{"formula": "dried amorphous SiO2, with strained, exposed Si and 1.4 free OH per nm²", "case": "C atom (in C5H7O2; bonded to 3 H and C; C-C 1.48 Å) of reacted acetylacetone (enol) (split into C5H7O2 (on Si) and H (on O)), coverage 0.69 per nm²", "xc": "r2SCAN ΔSCF on r2SCAN+rVV10 geometries", "remark": "its lab check passed, but had no case like this; one small patch, and a learned potential made the glass; the surface is metastable, as it has a lower form; other products may be lower", "binding energy Eb of the carbon 1s level with respect to the vacuum level of the surface without adsorbates (calibrated to one measured line) [eV]": 291.80}
{"formula": "clean Ru(0001) surface", "case": "C atom (bonded to 2 H and 2 C; one of 2 alike) of intact adsorbed BuOH, areal coverage of 0.99 per square nanometer", "xc": "PBEsol ΔSCF on r2SCAN+rVV10 geometries", "remark": "its lab check passed, but had no case like this", "Fermi-referenced C 1s XPS binding energy calibrated to a single measured peak [eV]": 284.52}
{"formula": "Mo(110)-(2×1) with 0.5 ML of O in threefold hollow sites", "case": "C atom (in C3H7Cl2Si; bonded to 2 H, C and Si) of reacted Si(nPr)Cl3 (split into C3H7Cl2Si (on O) and Cl (on Mo)), areal coverage of 0.89 per square nanometer", "xc": "PBEsol ΔSCF on r2SCAN+rVV10 geometries", "remark": "its lab check passed, but had no case like this; other products may be lower", "Fermi-referenced C 1s XPS binding energy calibrated to a single measured peak [eV]": 284.53}
{"formula": "hydroxylated monoclinic HfO2 (-111) facet with 2.3 terminal OH and 2.3 μ-OH groups per nm²", "case": "C atom (bonded to 3 H and Si; one of 3 alike) of intact adsorbed SiMe3(OMe), areal coverage of 0.76 per square nanometer", "xc": "r2SCAN ΔSCF on r2SCAN+rVV10 geometries", "remark": "its lab check passed, but had no case like this; at best metastable, as a reacted form is lower", "binding energy Eb of the carbon 1s level with respect to the vacuum level of the surface without adsorbates (calibrated to one measured line) [eV]": 289.86}